Calculated properties

compound; space group; system; functional; theoretical band gap [eV]
SrMnZrN3; P21/m; (010) face, 9.9 Å film; r²SCAN; 0.17
Na2LiCoH6; P-3m1; (11-20) face, 7.5 Å film; r²SCAN; 1.82